Simulation summary

## Ag₃PS₄(110) slab (Pmn2₁), Ag-terminated, with AgS₂ beneath, from the bulk band edges
DFT-r2SCAN results
CBM depth below vacuum: 3.95 eV

## Bi₆O₁₂W(145̄0) slab (R3̄), terminated by 2 Bi (out of Bi₆WO₄), with 2 O, 2 O, Bi₄WO₄ (out of Bi₆WO₄) and 2 O beneath
DFT-r2SCAN results
outward displacement of the outermost Bi atoms relative to the slab centre: -0.15 Å

## Ca₆K₂O₁₅Si₄ (P2/c), Hᵢ center
r2SCAN with HSE06 band edges results
(1+/1−) charge transition level above the VBM: 4.25 eV
(1+/1−) charge transition level below the CBM: 2.41 eV

## Ni2Ta9S6 (P-62m), dilute Si solute
DFT-r2SCAN results
remark: it replaces Ni
solution energy at the solubility limit: 0.42 eV
relaxation volume ΔV_rel: 1.6 Å³ per solute atom

## antifluorite ORb₂(111) slab, Rb-terminated, with O beneath, from the bulk band edges
r2SCAN+rVV10 results
remark: The ionisation energy lies outside the usual range, so it may be wrong
CBM depth below vacuum: -0.05 eV

## monoclinic ZrO2 (P21/c), Cl on O's site next to a vacancy of Zr
DFT-HSE06 results
remark: Cl_O–v_Zr(0) can rearrange into a lower defect; the host may rearrange around Cl_O–v_Zr(0); Cl_O–v_Zr can rearrange into a lower defect; the host may rearrange around v_Zr(0); v_Zr can rearrange into a lower defect
pair binding energy for neutral pair from neutral constituents (positive means attraction): 5.34 eV

## CoAl0.5Zr0.5 (Pm-3m), random alloy
DFT-r2SCAN results
formation energy per atom: -0.38 eV per atom

## C4H2O4Pb (P21/c)
r2SCAN+rVV10 results
exfoliation energy: 20.1 meV/Å²
energy of exfoliation: 26 meV atom⁻¹
monolayer ionization energy: 6.27 eV
electron affinity EEA of the free-standing monolayer: 2.65 eV

## Hf₃N₄ (C2/m), Hfᵢ center
r2SCAN with HSE06 band edges results
remark: further charges may be stable
unpaired-spin count for q = +4: 0.00
unpaired-spin count for q = +3: 1
unpaired-spin count for q = +2: 0.00

## BiMnVO5 (P-1), (010) surface, ending in O over V, from the bulk band edges
DFT-HSE06 results
CBM depth below vacuum: 4.52 eV

## loellingite As₂Fe, Se_As center
r2SCAN with HSE06 band edges results
unpaired-spin count for q = +1: 0.00
unpaired-spin count for q = 0: 1

## CuMg2GaSe4 (I-42m), Si on Ga's site
r2SCAN with HSE06 band edges results
remark: further charges may be stable
(1+/1−) charge transition level above the VBM: 2.07 eV
(1+/1−) charge transition level below the CBM: 0.15 eV